clean anatase TiO₂(101) surface, surface Ti atom (bonded to 5 O, and to Cl of the adsorbate; 0.7 Å below the adsorbate-free surface's top heavy atom) beside reacted SiH2Cl2 (split into ClH2Si (on O and Ti) and Cl (on Ti)), adsorbate coverage of 0.86 per nm²
functional: r2SCAN ΔSCF on r2SCAN+rVV10 geometries
remark: its lab check passed, but had no case like this; its calibration, in a metal, may not carry over; other products may be lower; less sure, as electrons probably drifted into a level that the hole pulls down; less sure for a transition metal in a compound
core-level Ti 2p3/2 binding energy (from the vacuum level of the adsorbate-free surface, calibrated to one measured line): 463.54 eV